hybrid DFT (HSE06) gives Ti3Ta2C4 in C2/m a calculated band gap of 0.0 eV.

r2SCAN+SOC predicts that the (110) face of Mg2RhAu in Fm-3m, No. 225 (4.5 Å film) has a calculated band gap of 0.0 eV.

HSEsol gives L12 TiRh3 a calculated band gap of 0.0 eV. When TiRh3 (Pm-3m) is measured, the band gap is 0 eV (a metal, no gap).

rMS-RPBEl gives MnCuO2 in I4122, No. 98 a calculated band gap of 0.0 eV.

HSE06+D3(BJ) predicts that ordered SnSTe0.75Se0.25 in Pm, No. 6 has a calculated band gap of 0.0 eV.

DFT-PBEsol predicts that the (010) face of PbCd3S4 in Cm, No. 8 (4.2 Å film) (remark: doubtful: this method may have relaxed the cell to another structure than the given one) has a calculated band gap of 2.3 eV.

hybrid DFT (HSE06) predicts that the (10-10) face of ZrIrP in P-62m, No. 189 (5.5 Å film) has a calculated band gap of 0.0 eV.

hybrid DFT (HSE06) predicts that the (110) face of TaSe4 in P4/mcc, No. 124 (16.7 Å film) has a calculated band gap of 0.0 eV.

hybrid DFT (HSE06) gives KPbBi in P63mc, No. 186 a calculated band gap of 0.4 eV.

hybrid DFT (HSE06) predicts that BaIn2Po4 in I422, No. 97 has a calculated band gap of 0.9 eV.

PBE0 predicts that CuAlTe2 in I-42d has a calculated band gap of 2.8 eV. When it is measured, the band gap is 2.06 eV (approximate).

DFT-PBEsol predicts that CsKNH5 in Cm, No. 8 has a calculated band gap of 3.3 eV.

HSE06+D3(BJ) gives a free-standing 2D crystal of ordered Hf0.8Zr0.2S0.8Se1.2 in Cm, No. 8 (1 layer) a calculated band gap of 1.4 eV.

hybrid DFT (HSE06) predicts that the (11-20) face of CaMgAu4In2 in R-3m, No. 166 (11.9 Å film) has a calculated band gap of 0.0 eV.

DFT (r2SCAN) predicts that the (11-20) face of ordered Mg0.25Cd0.75Se0.75Te0.25 in P3m1, No. 156 (6.5 Å film) has a calculated band gap of 2.2 eV.

hybrid DFT (HSE06) predicts that the (010) face of ZrTi2Nb6 in C2/m, No. 12 (4.6 Å film) has a calculated band gap of 0.0 eV.

PBEsol+SOC predicts that a (110) film of RhPt4 (about 9 Å thick ({210} on the underlying cubic axes), with Co for the outermost Pt) has a calculated band gap of 0.0 eV.

hybrid DFT (HSE06) predicts that the (100) face of ordered InP0.8Sb0.2 in Imm2, No. 44 (8.5 Å film) has a calculated band gap of 1.8 eV.

PBEsol+DMFT predicts that Co3PtNi2 in I41/amd, No. 141 has a calculated band gap of 0.0 eV.

DFT-PBEsol gives Sr2YAgSe4 in P2/m, No. 10 a calculated band gap of 0.5 eV.

HSEsol predicts that the (010) surface of CoNi5 in Cmmm (10.4 Å film) has a calculated band gap of 0.0 eV.

DFT (LDA) predicts that the (100) surface of MgAuZn2 in I-4m2 (12.2 Å film) has a calculated band gap of 0.0 eV.

r2SCAN+rVV10 predicts that TiAuAl in I4mm, No. 107 has a calculated band gap of 0.0 eV.

rVV10 gives a free-standing 2D crystal of InSiTe3 in C2/m, No. 12 (1 layer) a calculated band gap of 0.7 eV.

hybrid DFT (HSE06) predicts that the (11-20) face of Ru2NiCu5 in P3m1, No. 156 (3.9 Å film) has a calculated band gap of 0.0 eV.

HISS gives the (010) face of Pb2SnS3 in Pmmn, No. 59 (6.2 Å film) a calculated band gap of 1.0 eV.

r2SCAN+rVV10 gives the (010) surface of Sc3InGaN5 in Imm2 (6.8 Å film) a calculated band gap of 1.3 eV.

HSE06+D3(BJ) gives NbMoSe3Te in Pmn21 a calculated band gap of 0.0 eV.

HSE12 predicts that the (001) face of AgBO2 in C2/c, No. 15 (7.6 Å film) has a calculated band gap of 4.2 eV.

BEEF-vdW gives the (100) face of Y2Pt2Bi in P4/mbm, No. 127 (11.8 Å film) a calculated band gap of 0.0 eV.

HISS gives LaCuO3 in P21/c a calculated band gap of 3.4 eV.

HISS+SOC predicts that the (11-20) face of K5AuP2 in R-3m, No. 166 (8.3 Å film) has a calculated band gap of 0.4 eV.